DFT results

SrGeO3 (P-1, no. 2), Ge monovacancy, Wyckoff site 2i, x = 0.25, y = 0.79, z = 0.71 by HSE06 hybrid DFT → charge-state transition level (2+/0) referenced to the VBM 1.46 eV, charge-state transition level (2+/0) under the CBM 3.79 eV, charge-state transition level (0/-) referenced to the VBM 2.38 eV, charge-state transition level (0/-) under the CBM 2.87 eV, charge-state transition level (3-/4-) referenced to the VBM 4.21 eV, charge-state transition level (3-/4-) under the CBM 1.04 eV
HgGa4As4Se (R3m, no. 160), Hg-site La by HSE06 hybrid DFT → charge-state transition level (+/0) referenced to the VBM 0.98 eV, charge-state transition level (+/0) under the CBM 0.00 eV
SrBiS2F (P4/nmm, no. 129), Bi monovacancy by r2SCAN+rVV10 with HSE06 band edges (remark: By its imaginary polar vibration the perfect crystal would distort at 0 K, and these numbers are for the undistorted form) → charge-state transition level (3+/+) referenced to the VBM 0.27 eV, charge-state transition level (3+/+) under the CBM 0.96 eV, charge-state transition level (+/-) referenced to the VBM 0.60 eV, charge-state transition level (+/-) under the CBM 0.63 eV
beta-Si3N4 (P63/m), C on N's site next to Ge on Si's site by r2SCAN meta-GGA → charge-state transition level (+/0) referenced to the VBM 0.37 eV, charge-state transition level (0/-) referenced to the VBM 1.51 eV
chalcopyrite AgGaS2 (I-42d, no. 122), Ga-site Co by HSE06 hybrid DFT → charge-state transition level (0/-) referenced to the VBM 0.31 eV, charge-state transition level (0/-) under the CBM 1.94 eV
ordered GeSe0.75S0.25 (P-1, no. 2), Se monovacancy, Wyckoff site 2i, x = 0.3, y = 0.3, z = 0.35 by DD-RSH-CAM (remark: further charges may be stable) → charge-state transition level (2+/0) referenced to the VBM 0.65 eV, charge-state transition level (2+/0) under the CBM 0.80 eV, charge-state transition level (0/-) referenced to the VBM 0.87 eV, charge-state transition level (0/-) under the CBM 0.58 eV, charge-state transition level (-/2-) referenced to the VBM 0.98 eV, charge-state transition level (-/2-) under the CBM 0.48 eV
AgHg2BS4 (Pmn21, no. 31), Hg-on-Ag antisite by HSE06 hybrid DFT → charge-state transition level (+/0) referenced to the VBM 1.64 eV, charge-state transition level (+/0) under the CBM 0.00 eV
AgGaSiS4 (I-4, no. 82), Si-site Al by r2SCAN with HSE06 band edges (remark: further charges may be stable) → charge-state transition level (0/-) referenced to the VBM 0.66 eV, charge-state transition level (0/-) under the CBM 2.90 eV
bixbyite In2O3, In-site Sb, Wyck. 8a, frac. coords. 0 0 0 by r2SCAN with HSE06 band edges (remark: further charges may be stable) → charge-state transition level (2+/+) referenced to the VBM 2.50 eV, charge-state transition level (2+/+) under the CBM 0.10 eV, charge-state transition level (+/0) under the CBM 0.03 eV
Y3CuGeSe7 (P63, no. 173), Y-site Zr by HSE06 hybrid DFT → charge-state transition level (+/0) referenced to the VBM 1.62 eV, charge-state transition level (+/0) under the CBM 0.44 eV
ordered In0.5Al0.5N (Pna21, no. 33), In-site Mn by HSE06 hybrid DFT → charge-state transition level (2+/+) referenced to the VBM 0.51 eV, charge-state transition level (2+/+) under the CBM 2.27 eV, charge-state transition level (+/0) referenced to the VBM 0.92 eV, charge-state transition level (+/0) under the CBM 1.85 eV, charge-state transition level (0/-) referenced to the VBM 1.60 eV, charge-state transition level (0/-) under the CBM 1.17 eV
MgO (Fm-3m), O vacancy by PBE0 → charge-state transition level (2+/+) referenced to the VBM 2.93 eV, charge-state transition level (+/0) referenced to the VBM 4.15 eV
ordered WSe0.5S1.5 (Pm, no. 6), Se monovacancy by DD-RSH-CAM → charge-state transition level (0/-) referenced to the VBM 1.09 eV, charge-state transition level (0/-) under the CBM 0.48 eV
orthorhombic Cu2ZnGeS4, Zn-site Al by HSE06 hybrid DFT (remark: further charges may be stable) → charge-state transition level (+/-) referenced to the VBM 1.61 eV, charge-state transition level (+/-) under the CBM 0.16 eV
ordered CdGeAs1.5P0.5 (C2, no. 5), Cd-site Nd by r2SCAN+rVV10 with HSE06 band edges (remark: 4f levels left out) → charge-state transition level (+/0) referenced to the VBM 0.81 eV, charge-state transition level (+/0) under the CBM 0.00 eV
monoclinic HfO2, Zr–Sr complex (Zr_Hf–Sr_Hf) by r2SCAN meta-GGA → charge-state transition level (0/-) referenced to the VBM 0.09 eV, charge-state transition level (-/2-) referenced to the VBM 0.44 eV